Computed values

At the r²SCAN+rVV10//rev-vdW-DF2 level, hydrogen loss from adsorbed HCOOH (HCOOH* → HCOO* + H*) on the Ir(111) slab carrying 1.9 preadsorbed C5H4Me groups per nm² (simulation cell of 1.61 nm² in the surface plane) (remark: the same calculation in rev-vdW-DF2 missed its lab check on clean surfaces' barriers; the clean surface's cell may differ in width) shows a ΔE_a,app (covered − clean), with gas-phase reference states of -0.09 eV. At the DD-r²SCAN level, a S–vacancy defect pair (S_C–V_Si) in 4H-SiC (P63mc) (hexagonal C site plus cubic (k) Si site, M(q = -1) = 1 μ_B, M(q = -2) = 0 μ_B) (remark: such values missed their lab check) shows a Franck–Condon energy E_FC in final charge state -1, from the ground-state geometry of initial charge state -2 of 0.41 eV, a S (q = -1, from the q = -2 geometry) of 5.7, an effective phonon energy at charge -1, -1/-2 configuration coordinate of 64 meV, a Franck–Condon energy E_FC in final charge state -2, from the ground-state geometry of initial charge state -1 of 0.43 eV, a S (q = -2, from the q = -1 geometry) of 5.8 and an effective phonon energy at charge -2, -1/-2 configuration coordinate of 68 meV. According to r²SCAN on HSE06 geometries, an Al–Al defect pair (Al_Si–Al_Si) in Si2N2O (Cmc21) (charge +1, spin 3/2, about C1 symmetry, nucleus: Al with 1 O at 1.67 Å and 3 N at 1.79 to 1.89 Å, part of the defect, 1.88 Å from the atom with the most spin) (remark: the isotropic part lacks core polarization) has an isotropic hyperfine parameter a for ²⁷Al of -15.5 MHz and a ²⁷Al anisotropic hyperfine constant b (A∥ = a + 2b) of 0.33 MHz. At the r²SCAN+rVV10 level, a slab of Pca2_1 Hf0.5Zr0.5O2(111) in contact on both sides with the (111) surface of short-circuited platinum electrodes (6 cation planes thick, ordered alloy, fcc Pt strained to fit the film, abrupt single-domain model, polarization counted from cubic fluorite, with Si in place of all the outermost cations at its top interface, polarized away from the top interface) (remark: not checked against measurements; an electrode reconstructed; the film became distorted at an interface) shows a zero-field out-of-plane polarisation of the structure at the film centre, referenced to the cubic fluorite phase of 16.5 μC/cm2 and an out-of-plane strain ε_33 at the film's midplane (reference: bulk at the same in-plane lattice) of 0.3 %.